When Ti3GaC2 (space group P6_3/mmc) is calculated with PBEsol+DMFT at 600 K with a fixed double counting, the share of the density of states projected onto magnetic ions at the poorer gap edge in dynamical mean-field theory (0 if there is no gap or a wide band sets it) is 0.00 %.
When CuAuF5 (space group P-1) is calculated with r²SCAN+U, the E_form is -1.49 eV atom⁻¹.
When CuZn2InSe4 (space group I-42m) is calculated with r2SCAN, the net magnetization is 0.00 μ_B/atom.
When Bi5Ru2O12 (space group C2/m) is calculated with r2SCAN (remark: with spin-orbit coupling), the energy relative to competing phases is 34 meV atom⁻¹.
When Co2Ni5 (space group C2/c) is calculated with r2SCAN, the maximum magnetic moment on an individual atom is 2.03 Bohr magnetons, the J_s is 1.17 T, the abs((N_↑ − N_↓)/(N_↑ + N_↓)) at E_F is 74 % and the FM stabilisation energy against the most favourable competing order is 51 meV per magnetic atom.
When Sr3Fe2O5 (space group Immm) is calculated with DFT (HSE06), the bandgap of the HSE06 calculation used as input to G0W0 is 2.10 eV.
We ran r2SCAN on praseodymium monosilicide (PrSi) (space group Pnma) and found that its volume per atom is 24.8 A^3/atom.
When RbK2Au3P2 (space group R-3m) is calculated with HSE06, the calculated direct band gap is 1.66 eV and the calculated electronic band gap E_g with SOC included is 1.42 eV.
We ran r2SCAN on BaCrN2 (space group Cmce) and found that its ρ_calc is 5.56 g/cm3, its energy relative to competing phases is 29 meV atom⁻¹, its energy of cohesion is 4.75 eV atom⁻¹ and its N(E_F) is 0.21 per eV per atom.
When barium chloroiodide (BaICl) (space group Pnma) is calculated with r²SCAN+rVV10, the E_form is -2.50 eV atom⁻¹.
We ran r²SCAN+DMFT at 600 K with a fixed double counting on Fe6CoAl (space group P4/mmm) and found that its share of the density of states projected onto magnetic ions at the poorer gap edge in dynamical mean-field theory (0 if there is no gap or a wide band sets it) is 0.00 % and its average long-lived magnetic moment of the Fe atoms from DMFT is 1.58 Bohr magnetons.
When the (100) face of ordered Ba0.5Ca0.5Te2 (space group P4/nbm) is calculated with r²SCAN+rVV10, the specific surface energy is 0.54 J/m^2.
We ran a learned potential, Reuss's bound at 300 K, on a structure that the potential relaxed and DFT didn't on ZnAlSbTe (space group R3m) and found that its Reuss-averaged bulk modulus B_R at 300 K (ML potential) is 54.2 GPa.
When Al2SiTe (space group P-4m2) is calculated with r²SCAN+rVV10, the calculated band-gap energy is 0.58 eV.
When Na2ZnS2 (space group Ibam) is calculated with r2SCAN, the E_form is -1.17 eV atom⁻¹.
We ran r²SCAN+rVV10 on LaSiTe3 (space group R-3) and found that its ρ_calc is 5.08 g/cm3, its energy relative to competing phases is 100 meV atom⁻¹ and its energy of cohesion is 4.23 eV atom⁻¹.